DFT results

Within HSE06 on r²SCAN geometries, an O atom (bonded to 1 In, 1 Ga and 1 Zn; 3.47 Å from the defect) at an O vacancy holding two H (charge +2; as one H on metal and a hydroxyl; the missing O was bonded to 1 In, 1 Ga and 1 Zn; nearest metals Ga at 1.6 Å, Zn at 2.0 Å, Zn at 3.0 Å, In at 3.0 Å and In at 3.6 Å) in underdense amorphous InGaZnO<sub>4</sub> of density 5.24 g/cm³ (remark: such values missed their lab check; a learned potential made the glass) is found to have an electric quadrupole coupling constant C_Q of the O-17 nucleus of 5.42 MHz.